| Compound | Space group | Case | Theory | Result |
|---|---|---|---|---|
| Tl2H2I3Br | Fmm2 | +0.5% biaxial strain in the (001) plane | hybrid DFT (HSE06) | longest H–X distance (X = first-shell neighbor) 1.903 angstrom |
| K2CaH3F | Immm | (001) biaxial strain, ε = +1% | hybrid DFT (HSE06) | longest H–X distance (X = first-shell neighbor) 2.285 angstrom; lattice strain perpendicular to the (001) planes -0.542 % |
| C5H3ClN2O2 | P1 | external pressure of 6 GPa | r2SCAN+D3(BJ) | longest H–X distance (X = first-shell neighbor) 1.081 angstrom; volume strain ε_V -18.79 % |
| Na3HF2 | Immm | uniaxial strain ∥ [001]: +1.6% | DFT (r2SCAN) | longest H–X distance (X = first-shell neighbor) 2.371 angstrom; avg. transverse strain ε_T -0.341 % |
| Rb4HCl3 | Cmmm | external pressure of 6 GPa | DFT (r2SCAN) | longest H–X distance (X = first-shell neighbor) 2.880 angstrom; volume strain ε_V -20.70 % |
| CsRbH2S2 | Pm | (100) biaxial strain, ε = +0.75% | hybrid DFT (HSE06) | longest H–X distance (X = first-shell neighbor) 1.344 angstrom |
| SrCuH3 | Cmc2_1 | external pressure of 2.5 GPa | DFT (r2SCAN) | longest H–X distance (X = first-shell neighbor) 1.660 angstrom; volume strain ε_V -4.993 % |
| TlTeH | P-1 | - | rVV10 | longest H–X distance (X = first-shell neighbor) 0.753 angstrom |